First-principles data

the study of adsorption in HSE06+D4 (starting from r2SCAN's structures) predicts that beta-CaB4O7 (010) has an adsorption energy of H2O less that of NH3 by HSE06+D4 of -0.03 eV.